Relaxed structures from a DFT study of an O vacancy near the interface of amorphous Y2O3 on amorphous SiO2

They can include metastable forms and reference structures, such as a clean host or a free molecule. Learned potentials proposed many of the starting structures, and made any amorphous part.

A periodic cell (O129Si35Y40, charge -2), relaxed in r2SCAN:
204
Lattice="11 0 0 0 11 0 0 0 24.2653" pbc="T T T"
Si 1.252 5.848 0.138
Si 4.354 0.948 0.505
O 10.778 5.253 0.488
Y 9.096 6.727 0.51
Y 7.345 9.691 0.456
O 10.491 2.296 0.558
O 7.005 7.561 0.583
O 1.272 7.398 0.654
O 5.813 0.447 0.912
O 8.764 0.311 0.987
O 2.393 5.117 1.031
Y 5.171 6.706 1.14
O 5.532 4.575 1.23
O 9.155 8.646 1.472
O 3.364 1.62 1.631
O 7.999 3.122 1.693
O 3.815 8.362 1.674
O 0.917 0.027 1.857
Y 3.813 3.748 2.221
Y 10.164 3.98 2.309
O 8.715 5.92 2.482
O 6.743 9.688 2.528
Y 7.14 1.114 2.69
Y 2.096 7.024 2.795
Y 10.227 10.029 2.814
O 5.604 2.697 3.19
Y 6.962 4.487 3.226
O 5.872 6.536 3.23
Y 7.613 7.829 3.183
Y 1.991 1.085 3.423
O 0.537 2.806 3.522
O 3.311 5.253 3.677
O 0.488 5.6 3.691
O 0.674 8.5 3.654
Y 4.822 9.438 3.758
O 8.888 0.523 3.891
O 3.326 7.934 4.441
O 8.737 3.671 4.478
O 9.065 8.811 4.453
O 3.289 10.71 4.493
O 6.123 0.364 4.555
Y 10.332 7.053 4.839
O 3.023 2.562 4.872
O 0.663 0.299 5.02
Y 10.063 1.952 5.064
Y 1.733 4.338 5.065
O 5.998 4.541 5.23
Y 4.599 6.29 5.227
O 6.331 8.393 5.224
Y 5.21 2.202 5.374
Y 1.83 9.301 5.373
Y 7.728 10.298 5.503
O 8.934 6.355 6.356
O 0.505 2.99 6.504
O 3.016 5.418 6.536
O 0.666 7.563 6.466
Y 7.76 4.457 6.562
Y 2.09 1.354 6.727
O 4.158 1.243 7.168
O 6.43 2.685 7.23
O 4.211 8.139 7.299
O 1.907 10.285 7.445
Y 6.508 7.963 7.466
O 6.578 10.412 7.526
Y 2.34 7.009 7.904
O 6.585 5.836 8.006
Y 9.979 6.701 8.273
Y 4.374 10.222 8.344
Y 7.62 1.209 8.427
O 8.831 8.772 8.362
Y 10.862 10.084 8.362
O 9.057 4.443 8.524
Y 10.924 3.196 8.603
Y 4.584 2.793 8.724
O 0.842 5.284 8.728
O 2.067 2.168 8.916
O 0.529 8.142 9.065
O 9.845 1.27 9.168
O 5.86 8.607 9.528
O 6.571 2.923 9.844
O 4.684 1.004 9.86
Y 7.298 4.967 9.858
O 2.801 6.974 10.188
O 8.699 6.825 10.34
Y 7.795 9.032 10.323
O 3.228 9.68 10.291
O 0.668 10.614 10.338
O 7.707 0.18 10.524
O 3.771 4.066 10.576
Y 1.797 5.141 10.632
Y 2.55 0.798 10.746
Y 1.321 8.591 10.99
Y 9.844 0.695 11.23
O 5.615 5.881 11.174
Y 4.567 7.966 11.15
O 0.081 6.437 11.477
Y 6.149 1.604 11.559
O 9.773 9.371 11.607
Si 9.495 6.333 11.675
Si 4.71 4.673 11.8
O 8.784 4.851 11.859
O 0.853 1.527 12.224
O 8.302 2.233 12.223
Si 0.467 3.103 12.205
O 6.387 8.97 12.416
O 4.072 0.853 12.543
O 5.524 3.518 12.509
O 3.643 5.543 12.823
O 3.039 8.401 12.814
Si 8.791 3.577 12.927
O 1.702 4.037 12.88
O 9.017 7.256 12.96
Si 9.552 8.79 13.089
O 10.321 3.361 13.382
Si 2.367 5.212 13.772
O 0.011 8.736 13.804
Si 6.868 9.691 13.774
O 8.514 9.808 13.811
O 6.207 0.221 13.859
Si 4.543 0.45 14.001
O 1.291 6.424 14.002
O 7.949 4.077 14.197
Si 3.443 8.597 14.346
O 4.06 10.048 14.613
Si 0.836 7.757 14.81
O 4.472 7.459 14.927
O 4.093 1.526 15.135
O 6.854 6.292 15.203
O 6.584 8.903 15.171
O 2.698 4.77 15.29
O 2.14 8.529 15.316
Si 7.386 4.806 15.491
Si 5.915 7.517 15.662
O 0.08 4.266 15.933
O 6.144 3.95 16.058
O 10.945 7.499 16.128
Si 1.647 4.184 16.368
Si 3.338 1.776 16.535
O 1.97 2.616 16.462
O 8.587 4.833 16.603
O 9.396 2.318 16.83
Si 9.85 3.87 16.912
O 2.844 0.433 17.286
O 6.883 1.702 17.304
Si 5.918 3.03 17.348
O 5.799 7.468 17.302
O 4.367 2.643 17.433
Si 10.572 7.902 17.641
O 9.077 8.509 17.626
O 1.749 5.01 17.772
Si 8.404 1.593 17.889
O 4.173 9.342 17.924
O 8.947 0.1 18.134
O 6.794 9.735 18.084
Si 5.581 8.697 18.341
O 10.411 4.051 18.435
O 0.522 8.971 18.411
O 10.649 6.571 18.521
Si 8.34 9.654 18.488
Si 3.45 10.644 18.541
O 6.333 3.871 18.674
Si 0.474 5.213 18.781
O 4.533 0.625 19.227
O 8.394 2.368 19.317
O 2.408 10.149 19.672
Si 7.17 3.245 19.917
O 5.595 8.47 19.949
Si 1.096 9.238 19.912
O 8.492 9.276 20.064
O 0.967 5.233 20.302
Si 5.001 1.149 20.68
O 6.176 2.253 20.703
O 1.334 7.84 20.713
O 0.06 10.111 20.806
O 7.717 4.417 20.856
O 3.323 6.175 20.991
Si 1.732 6.332 21.217
O 8.408 6.922 21.349
O 3.735 1.841 21.388
Si 5.461 9.226 21.411
O 5.617 10.846 21.379
Si 8.314 8.528 21.471
O 5.903 6.162 21.66
Si 7.442 5.686 21.824
Si 4.387 5.859 22.176
O 4.182 8.814 22.187
O 6.912 8.921 22.203
O 4.379 4.237 22.38
Si 10.721 10.077 22.402
O 9.451 9.008 22.554
Si 3.641 2.823 22.689
O 1.348 6.022 22.745
O 10.258 0.511 23.012
O 1.037 9.786 23.232
O 8.138 1.978 23.285
O 2.208 2.755 23.315
O 7.801 5.273 23.334
O 4.019 6.619 23.525
O 4.767 2.232 23.772
Y 2.878 8.729 23.944
O 3.388 10.917 24.029
Y 6.837 3.406 24.146
Si 9.328 1.396 24.16
Y 1.283 0.969 24.252

A periodic cell (O129Si35Y40, charge +2), relaxed in r2SCAN:
204
Lattice="11 0 0 0 11 0 0 0 24.2653" pbc="T T T"
Y 1.208 0.96 0.019
Si 1.245 5.947 0.191
Y 9.064 6.657 0.364
O 10.81 5.263 0.511
Y 7.317 9.624 0.453
Si 4.292 0.86 0.631
O 10.393 2.287 0.555
O 6.957 7.518 0.596
O 1.236 7.474 0.766
O 8.756 0.231 1.034
O 5.693 0.219 1.052
O 2.433 5.262 1.067
O 5.532 4.561 1.216
Y 5.121 6.673 1.165
O 9.16 8.532 1.439
O 7.955 3.034 1.696
O 3.831 8.379 1.743
O 3.336 1.524 1.791
O 0.813 0.059 1.914
Y 3.747 3.716 2.04
Y 10.092 3.939 2.25
O 8.628 5.774 2.278
Y 7.153 1.055 2.644
O 6.88 9.62 2.636
Y 2.104 7.072 2.847
Y 10.166 9.945 2.761
O 5.565 2.654 3.111
Y 7.687 7.683 3.109
Y 6.944 4.398 3.201
O 5.909 6.43 3.293
Y 1.905 1.026 3.495
O 0.508 2.818 3.563
O 3.354 5.154 3.666
Y 4.821 9.407 3.664
O 0.532 5.731 3.816
O 0.767 8.627 3.804
O 8.908 0.487 3.97
O 8.824 3.807 4.405
O 9.065 8.713 4.449
O 6.092 0.343 4.516
O 3.404 7.894 4.523
O 3.346 10.727 4.538
O 2.965 2.5 4.921
Y 1.726 4.332 5.018
Y 10.478 7.179 5.026
Y 10.011 2.017 5.098
Y 5.097 2.168 5.181
Y 4.625 6.17 5.186
O 6.329 8.338 5.279
O 0.707 0.356 5.373
O 6.063 4.276 5.422
Y 7.632 10.186 5.38
Y 1.999 9.315 5.51
Y 8.017 4.429 6.532
O 9.168 6.291 6.519
O 0.546 3.009 6.554
O 3.004 5.404 6.57
O 0.759 7.769 6.718
Y 2.182 1.421 6.772
O 8.485 2.172 6.761
O 4.364 1.516 7.235
O 4.25 8.139 7.447
Y 6.457 7.915 7.493
O 6.763 10.385 7.497
O 2.222 10.38 7.624
Y 2.454 6.948 8.04
O 6.691 5.781 8.05
Y 4.433 10.232 8.443
Y 7.774 1.117 8.48
Y 10.11 6.702 8.46
Y 0.182 9.968 8.511
Y 10.954 3.193 8.553
O 9.13 8.806 8.556
O 9.171 4.477 8.673
Y 4.385 2.864 8.913
O 0.924 5.209 8.948
O 10.014 1.137 9.14
O 2.12 2.271 9.129
O 0.759 8.097 9.284
O 6.638 2.84 9.519
O 5.985 8.628 9.572
O 4.721 1.031 9.923
Y 7.364 4.929 9.872
O 2.943 6.846 10.376
Y 7.938 8.948 10.398
O 3.368 9.647 10.377
O 7.856 0.156 10.585
O 8.81 6.663 10.571
O 0.824 10.646 10.59
O 3.796 3.993 10.849
Y 1.864 5.121 10.841
Y 2.734 0.743 10.947
O 5.671 5.868 11.238
Y 4.719 7.977 11.223
Y 1.474 8.562 11.235
Y 9.916 0.611 11.273
Y 6.325 1.586 11.529
O 0.294 6.523 11.6
O 9.82 9.337 11.666
Si 4.845 4.655 11.94
Si 9.734 6.266 11.865
O 9.523 4.661 12.129
O 8.594 2.236 12.243
O 5.842 3.518 12.43
O 4.406 0.74 12.491
O 6.591 8.931 12.464
O 1.445 1.471 12.839
O 3.176 8.431 12.864
O 3.81 5.391 13.082
O 9.237 7.195 13.129
Si 9.134 3.436 13.161
Si 9.701 8.759 13.165
O 1.688 4.079 13.346
O 0.241 8.807 13.706
Si 1.068 2.641 13.813
O 6.454 0.182 13.909
O 10.479 2.839 13.919
Si 7.053 9.621 13.852
O 8.693 9.744 13.948
Si 4.807 0.368 13.976
Si 2.533 5.317 14.06
O 1.492 6.553 14.099
O 8.167 4.084 14.258
Si 3.558 8.622 14.404
O 4.284 10.021 14.64
O 4.509 7.413 14.927
Si 0.963 7.9 14.859
O 4.188 1.5 14.953
O 6.848 6.246 15.21
O 6.674 8.831 15.21
O 2.255 8.68 15.376
Si 7.413 4.776 15.502
O 1.838 2.576 15.601
O 2.688 4.954 15.633
Si 5.938 7.479 15.703
O 6.153 3.866 15.918
O 0 4.284 16.116
O 10.933 7.702 16.058
Si 3.266 1.758 16.22
Si 1.571 4.123 16.444
O 8.502 4.883 16.713
O 9.233 2.357 16.863
O 2.682 0.581 17.141
O 4.125 2.788 17.107
Si 9.71 3.884 17.078
O 6.679 1.639 17.213
Si 5.749 3.001 17.211
O 5.66 7.497 17.31
Si 10.611 7.88 17.638
O 9.077 8.379 17.745
Si 8.205 1.533 17.836
O 4.189 9.609 17.866
O 8.859 0.07 18.018
O 1.723 4.384 18.019
O 6.783 9.686 18.059
O 10.972 6.456 18.276
Si 5.491 8.767 18.319
O 0.486 8.975 18.432
Si 8.322 9.615 18.48
Si 3.339 10.843 18.463
O 6.093 3.807 18.569
O 10.221 4.051 18.61
Si 0.459 5.051 18.889
O 4.251 0.98 19.172
O 8.13 2.286 19.269
O 2.326 10.269 19.579
Si 6.97 3.267 19.837
O 5.441 8.478 19.908
Si 1.091 9.271 19.911
O 8.442 9.367 20.08
O 0.871 5.262 20.41
Si 4.817 1.264 20.67
O 7.618 4.485 20.653
O 1.419 7.868 20.671
O 5.97 2.399 20.755
O 0.039 10.077 20.845
O 3.28 6.048 21.048
O 5.476 10.886 21.143
Si 1.716 6.371 21.254
O 8.319 6.981 21.303
Si 5.338 9.28 21.346
Si 8.211 8.588 21.458
O 3.617 1.846 21.579
O 5.846 6.152 21.639
Si 7.392 5.692 21.711
Si 4.372 5.831 22.226
O 4.071 8.905 22.164
O 6.792 8.995 22.159
Si 10.656 10.056 22.428
O 4.42 4.221 22.581
O 9.339 9.033 22.578
O 1.327 6.2 22.808
Si 3.642 2.82 22.883
O 10.209 0.507 23.025
O 7.81 5.219 23.196
O 0.951 9.758 23.294
O 7.99 1.828 23.354
O 4.032 6.68 23.532
O 2.26 2.821 23.633
Y 2.836 8.743 23.945
O 4.767 2.174 23.956
Y 6.814 3.418 24.094
O 3.285 10.921 24.093
Si 9.255 1.335 24.178

A periodic cell (O129Si35Y40, charge +2), relaxed in r2SCAN:
204
Lattice="11 0 0 0 11 0 0 0 24.2653" pbc="T T T"
Y 1.27 0.91 0.004
Si 1.291 5.886 0.195
Y 9.156 6.656 0.41
O 10.453 2.241 0.549
O 10.853 5.209 0.519
Y 7.368 9.592 0.484
Si 4.327 0.805 0.651
O 7.019 7.509 0.721
O 1.273 7.418 0.768
O 8.794 0.209 1.05
O 5.701 0.142 1.126
O 2.462 5.2 1.087
O 5.572 4.511 1.231
Y 5.177 6.624 1.172
O 9.23 8.527 1.468
O 7.995 3.002 1.696
O 3.875 8.327 1.739
O 3.345 1.501 1.775
O 0.848 0.041 1.917
Y 3.784 3.685 2.058
Y 10.104 3.884 2.23
O 8.692 5.744 2.307
Y 7.198 1.032 2.647
O 6.966 9.607 2.686
Y 10.206 9.941 2.785
Y 2.142 7.052 2.861
O 5.593 2.613 3.103
Y 7.729 7.642 3.12
Y 6.975 4.36 3.196
O 5.951 6.381 3.311
Y 1.918 1.032 3.489
O 0.527 2.825 3.584
Y 4.861 9.399 3.628
O 3.378 5.132 3.691
O 0.824 8.632 3.833
O 0.588 5.765 3.889
O 8.946 0.476 3.983
O 8.837 3.78 4.398
O 6.115 0.308 4.5
O 3.446 7.891 4.527
O 9.105 8.691 4.465
O 3.389 10.737 4.509
O 2.974 2.499 4.942
Y 10.029 2.015 5.122
Y 1.73 4.325 5.053
Y 10.533 7.217 5.073
Y 5.106 2.109 5.152
Y 4.661 6.146 5.18
O 6.351 8.311 5.269
O 0.735 0.348 5.357
O 6.057 4.224 5.425
Y 7.662 10.164 5.353
Y 2.064 9.347 5.507
Y 8.023 4.402 6.5
O 9.252 6.219 6.504
O 0.527 3.007 6.605
O 3.009 5.455 6.605
O 8.411 2.162 6.682
Y 2.156 1.428 6.779
O 0.713 7.941 6.845
O 4.387 1.437 7.202
O 4.215 8.222 7.427
Y 6.435 7.955 7.469
O 6.723 10.381 7.461
O 2.191 10.391 7.669
O 6.67 5.815 7.956
Y 2.439 7.034 8.011
Y 7.711 1.131 8.396
O 9.072 8.806 8.45
Y 4.431 10.284 8.402
Y 10.069 6.68 8.459
Y 0.118 9.899 8.465
Y 4.432 2.924 8.742
Y 10.977 3.195 8.67
O 9.163 4.47 8.721
O 0.934 5.3 8.87
O 9.99 1.037 8.979
O 2.212 2.313 8.982
O 6.596 2.881 9.363
O 0.619 8.108 9.519
O 5.96 8.679 9.555
Y 7.279 4.921 9.8
O 4.708 1.093 9.887
O 2.923 6.982 10.343
Y 7.934 9.049 10.319
O 3.365 9.792 10.41
O 7.78 0.228 10.494
O 8.768 6.77 10.467
O 3.805 4.021 10.683
Y 1.964 5.184 10.687
O 0.85 10.854 10.722
Y 2.731 0.956 10.801
Y 9.85 0.828 11.145
O 0.158 2.877 11.198
O 5.613 5.91 11.169
Y 4.745 8.018 11.222
Y 1.582 8.84 11.273
Y 6.18 1.506 11.527
O 9.793 9.487 11.618
Si 4.801 4.676 11.843
O 10.758 5.436 11.783
Si 9.26 6.16 11.869
O 8.27 4.889 12.119
O 8.251 2.207 12.232
O 5.781 3.518 12.305
Si 0.054 3.899 12.437
O 6.57 8.981 12.415
O 4.132 0.955 12.632
O 3.716 5.373 12.937
O 3.216 8.424 12.869
O 1.564 4.119 13.002
O 9.226 7.285 13.024
Si 8.38 3.541 13.096
Si 9.67 8.867 13.092
O 9.974 3.569 13.547
O 0.199 8.815 13.68
O 6.305 0.225 13.81
Si 6.992 9.693 13.81
Si 2.404 5.249 13.887
O 1.386 6.53 13.925
O 8.637 9.812 13.893
Si 4.663 0.495 14.081
O 7.57 3.79 14.431
Si 3.566 8.625 14.424
O 4.166 10.087 14.649
Si 0.92 7.844 14.809
O 4.555 7.456 14.96
O 4.26 1.555 15.227
O 6.923 6.287 15.18
O 6.652 8.902 15.178
O 2.23 8.577 15.337
O 2.66 4.835 15.398
Si 7.292 4.795 15.664
Si 6.003 7.511 15.702
O 0.1 4.228 16.014
O 10.953 7.626 16.059
O 2.021 2.549 16.348
O 6.005 4.185 16.39
Si 1.661 4.107 16.462
Si 3.4 1.756 16.597
O 8.605 4.828 16.613
O 9.382 2.311 16.878
Si 9.844 3.853 16.985
O 2.925 0.4 17.316
O 6.855 1.795 17.337
O 5.857 7.444 17.323
O 4.311 2.662 17.564
Si 5.857 3.083 17.55
Si 10.626 7.915 17.635
O 9.118 8.482 17.683
Si 8.374 1.581 17.923
O 1.79 4.816 17.911
O 4.203 9.309 18.003
O 8.921 0.081 18.113
O 6.809 9.699 18.121
O 10.776 6.534 18.409
Si 5.613 8.651 18.393
O 0.583 8.958 18.422
O 10.365 4.047 18.515
Si 8.357 9.634 18.524
Si 3.501 10.632 18.608
O 6.272 3.811 18.928
Si 0.486 5.16 18.85
O 4.566 0.621 19.322
O 8.381 2.285 19.384
O 2.427 10.172 19.719
Si 1.153 9.205 19.93
O 5.641 8.379 19.989
Si 7.195 3.135 20.076
O 8.492 9.275 20.111
O 0.903 5.243 20.391
O 1.475 7.806 20.7
Si 5.034 1.065 20.804
O 0.076 10.009 20.845
O 6.229 2.15 20.904
O 7.811 4.288 21
O 3.34 5.956 21.065
Si 1.774 6.3 21.258
O 8.437 6.864 21.318
Si 8.32 8.469 21.484
Si 5.475 9.12 21.452
O 5.636 10.735 21.454
O 3.78 1.742 21.567
O 5.935 6.056 21.636
Si 7.485 5.635 21.826
Si 4.451 5.737 22.222
O 4.167 8.723 22.193
O 6.92 8.798 22.263
Si 10.724 9.99 22.431
O 4.538 4.122 22.563
O 9.451 8.922 22.598
O 1.393 6.132 22.819
Si 3.739 2.728 22.856
O 10.248 0.429 23.041
O 1.033 9.723 23.287
O 8.052 1.805 23.364
O 7.821 5.287 23.364
O 4.107 6.551 23.55
O 2.331 2.74 23.556
Y 2.887 8.669 23.935
O 4.834 2.099 23.974
Y 6.855 3.389 24.085
O 3.341 10.848 24.107
Si 9.31 1.29 24.179

A periodic cell (O129Si35Y40, charge +1, net moment 1 μB), relaxed in r2SCAN:
204
Lattice="11 0 0 0 11 0 0 0 24.2653" pbc="T T T"
Y 1.264 0.928 0.033
Si 1.287 5.884 0.204
O 10.842 5.227 0.544
Y 9.128 6.66 0.46
Y 7.357 9.604 0.485
Si 4.333 0.845 0.637
O 10.463 2.254 0.602
O 7.005 7.501 0.702
O 1.285 7.418 0.767
O 5.742 0.221 1.052
O 8.776 0.231 1.054
O 2.463 5.188 1.089
Y 5.161 6.644 1.197
O 5.571 4.537 1.26
O 9.196 8.55 1.486
O 8.005 3.042 1.729
O 3.358 1.505 1.789
O 3.855 8.342 1.763
O 0.859 0.006 1.926
Y 3.799 3.685 2.111
Y 10.148 3.932 2.316
O 8.704 5.805 2.395
O 6.879 9.617 2.65
Y 7.178 1.037 2.659
Y 10.196 9.939 2.817
Y 2.129 7.012 2.86
O 5.612 2.635 3.13
Y 6.992 4.392 3.238
Y 7.674 7.696 3.163
O 5.923 6.399 3.334
Y 1.921 0.997 3.5
O 0.52 2.767 3.61
O 3.361 5.129 3.713
Y 4.828 9.387 3.707
O 0.551 5.641 3.802
O 0.757 8.538 3.794
O 8.913 0.471 3.976
O 8.869 3.803 4.438
O 6.086 0.304 4.514
O 3.402 7.853 4.534
O 9.076 8.716 4.492
O 3.323 10.683 4.576
O 3.004 2.482 4.901
Y 10.441 7.09 4.975
Y 10.003 1.983 5.138
Y 1.734 4.281 5.07
Y 5.149 2.145 5.201
Y 4.63 6.138 5.229
O 0.674 0.288 5.333
O 6.338 8.341 5.274
O 6.068 4.259 5.427
Y 7.647 10.204 5.42
Y 1.963 9.248 5.504
O 9.111 6.274 6.489
O 8.267 2.047 6.605
O 0.526 2.941 6.599
Y 8.002 4.388 6.56
O 3.046 5.316 6.63
Y 2.194 1.352 6.736
O 0.739 7.638 6.674
O 4.397 1.449 7.201
O 4.229 8.088 7.414
Y 6.453 7.885 7.483
O 6.672 10.347 7.498
O 2.174 10.313 7.596
O 6.679 5.758 8.021
Y 2.421 6.913 8.041
Y 7.637 1.125 8.421
Y 10.072 6.7 8.407
Y 4.415 10.191 8.402
O 9.069 8.848 8.452
Y 0.1 9.994 8.477
Y 0.013 3.148 8.667
O 9.156 4.401 8.652
Y 4.356 2.895 8.806
O 2.185 2.156 8.922
O 0.9 5.219 8.89
O 9.921 1.074 8.979
O 0.676 8.12 9.261
O 6.549 2.866 9.415
O 5.917 8.631 9.544
O 4.68 1.031 9.893
Y 7.337 4.896 9.874
Y 7.876 9.018 10.324
O 8.702 6.8 10.401
O 2.837 6.898 10.377
O 3.303 9.679 10.355
O 7.748 0.205 10.513
O 0.765 10.702 10.58
O 3.694 4.024 10.719
Y 2.675 0.793 10.775
Y 1.746 5.139 10.83
Y 9.814 0.754 11.126
O 5.59 5.888 11.136
O 0.439 2.715 11.24
Y 4.648 7.987 11.208
Y 1.405 8.588 11.207
Y 6.169 1.56 11.522
O 0.094 6.476 11.568
O 9.766 9.441 11.629
Si 4.738 4.684 11.822
Si 9.508 6.365 11.755
O 8.963 4.825 11.94
O 8.321 2.294 12.095
O 5.73 3.54 12.302
O 6.461 9.014 12.408
O 4.087 0.947 12.584
Si 0.63 2.865 12.854
O 3.121 8.429 12.863
Si 8.775 3.551 12.975
O 3.729 5.43 12.969
O 9.019 7.316 12.998
O 1.601 4.156 13.09
Si 9.576 8.849 13.116
O 10.232 3.134 13.603
O 6.256 0.271 13.806
O 0.079 8.764 13.752
Si 6.913 9.722 13.791
O 8.558 9.862 13.86
Si 4.604 0.51 14.035
Si 2.451 5.282 13.957
O 1.418 6.529 14.079
O 7.884 4.072 14.184
Si 3.492 8.654 14.407
O 4.143 10.097 14.615
Si 0.881 7.858 14.862
O 4.479 7.492 14.988
O 4.156 1.576 15.162
O 6.857 6.308 15.205
O 6.599 8.924 15.166
O 2.164 8.678 15.34
O 2.743 4.827 15.459
Si 7.389 4.822 15.516
Si 5.944 7.541 15.703
O 0.132 4.283 16.021
O 6.158 3.972 16.101
O 10.953 7.606 16.138
O 2.004 2.594 16.437
Si 1.685 4.164 16.502
Si 3.387 1.781 16.576
O 8.629 4.858 16.569
O 9.407 2.339 16.866
Si 9.862 3.887 16.967
O 2.91 0.427 17.302
O 6.901 1.705 17.31
O 5.833 7.492 17.331
Si 5.947 3.037 17.39
O 4.388 2.67 17.473
Si 10.595 7.925 17.687
O 9.085 8.484 17.709
Si 8.42 1.578 17.911
O 1.782 4.899 17.941
O 4.196 9.354 18.009
O 8.976 0.085 18.123
O 6.81 9.749 18.137
Si 5.607 8.702 18.4
O 10.367 4.071 18.505
O 10.727 6.566 18.504
O 0.543 8.986 18.459
Si 8.357 9.661 18.541
Si 3.472 10.667 18.602
O 6.379 3.861 18.716
Si 0.467 5.192 18.88
O 4.514 0.681 19.306
O 8.394 2.303 19.362
O 2.408 10.194 19.717
Si 7.199 3.215 19.961
O 5.632 8.439 20.001
Si 1.132 9.235 19.957
O 8.492 9.318 20.13
O 0.902 5.248 20.417
O 1.44 7.833 20.73
Si 5.023 1.146 20.764
O 6.176 2.278 20.781
O 7.789 4.381 20.884
O 0.072 10.055 20.874
O 3.334 6.031 21.068
Si 1.76 6.324 21.275
O 8.419 6.917 21.344
O 5.668 10.826 21.403
Si 8.311 8.519 21.506
Si 5.475 9.21 21.451
O 3.781 1.794 21.566
O 5.925 6.094 21.658
Si 7.476 5.663 21.813
Si 4.435 5.793 22.234
O 4.175 8.828 22.212
O 6.91 8.874 22.272
Si 10.72 10.025 22.46
O 4.482 4.181 22.567
O 9.44 8.968 22.62
O 1.386 6.116 22.829
Si 3.707 2.776 22.857
O 10.254 0.466 23.068
O 7.836 5.267 23.335
O 1.028 9.742 23.309
O 8.079 1.865 23.373
O 2.29 2.753 23.535
O 4.095 6.618 23.557
O 4.803 2.167 23.979
Y 2.89 8.702 23.963
Y 6.86 3.409 24.134
O 3.343 10.885 24.105
Si 9.314 1.327 24.211
